Calculated properties

Within r²SCAN+rVV10, one Pd atom on free-standing monolayer 1H-MoS2 with one S vacancy in the upper face, at 6% biaxial tension (at the transition state for passing through) is found to have a structural deformation energy of the sheet of 1.98 eV. Within r²SCAN+rVV10, Sr adatom on a free-standing 1H-MoSe2 monolayer containing a single top-layer Se vacancy (at the transition state for passing through) is found to have a structural deformation energy of the sheet of 5.95 eV. lone molybdenum atom on a free-standing one-layer 1H-MoSe2 membrane with a small pore of two neighbouring missing Se columns (at the transition state for passing through) was studied in r²SCAN+rVV10, where its structural deformation energy of the sheet equals 1.33 eV. single Cd atom on freestanding pristine monolayer 1T-PtS2 (at the transition state for passing through) was studied in r²SCAN+rVV10 (remark: the highest hop lies on one face, not in the crossing), where its structural deformation energy of the sheet equals 5.65 eV. Within rev-vdW-DF2, one Pt atom on free-standing monolayer 1H-TaS2 with one Ta vacancy (at the transition state for passing through) is found to have a structural deformation energy of the sheet of 0.65 eV. Within r²SCAN+rVV10, single Cd atom on freestanding pristine monolayer 1T-TiS2 (at the transition state for passing through) is found to have a structural deformation energy of the sheet of 4.15 eV.